Calculated properties

At the PET-OMat-S (machine-learned potential) level, MgCdTe2 in R3m shows a volume of 35.4 Å³ per atom. At the DFT (LDA) level, CoMn3 in Cmmm, No. 65 shows a volume of 10.2 Å³ per atom.